{"formula": "one Ag atom adsorbed on two epitaxial Ag monolayers constrained to the in-plane lattice of their Mo(110) substrate", "xc": "RPBE", "remark": "not checked against measurements; the search for paths was incomplete; a lower route may have been missed; the added element's arrangement is assumed", "energy barrier for the exchange mechanism with a surface atom [eV]": 0.487}
{"formula": "α-cristobalite SiO2(101) with 4.9 single silanols per nm²", "case": "band of the rock of CH2 bonded to C and N (mixed with the rock of CH3 bonded to C; the 2nd highest in wavenumber of 3 such; one mode per cell) at the reacting site after the step O-H* + Hf(NEt2)4 → O-Hf(NEt2)3* + HNEt2, 1.6 nm² cell", "xc": "rev-vdW-DF2", "remark": "not checked against measurements; the product may have lower forms", "IR intensity per cell with the field normal to the surface [km/mol]": 3.3}